## Sc2GaAlO6 (Cm), neutral H interstitial, 30-atom cell, from the pure elements
DFT (PBE) results
remark: doubtful: it includes the strain energy of another functional's geometry
formation energy: 1.69 eV